Computed values

Calculations on Al(C2H5)2Cl* → Al(C2H5)2* + Cl* on Al/Cu-terminated η2-CuAl(001) (axes b < c < a) with rev-vdW-DF2 yield a d(Al–Cl) at the transition state for the bond being cleaved of 5.42 angstrom, a ν_imag of the transition state (magnitude, slab frozen) of 30 cm⁻¹, a net Bader charge of the adsorbate at the transition state of -0.63 e and a ZPE correction to the forward barrier of -0.01 eV.
With rev-vdW-DF2, we obtain for Cl loss from AlCl3* to give AlCl2* and Cl* on the Al-terminated (100) facet of RuAl already carrying 13.0 F adatoms per nm² (cell cross-section 1.07 nm^2) (remark: the barrier may be too high, as the path starts above the reactants' lowest state; the saddle has no imaginary mode on a rigid slab; the surface itself rearranges; the layer rearranges into a higher form than its reference, and a lower one may exist) a d(Al–Cl) at the transition state for the bond being cleaved of 2.80 angstrom, a net Bader charge of the adsorbate at the transition state of 0.13 e and a ZPE correction to the forward barrier of 0.00 eV.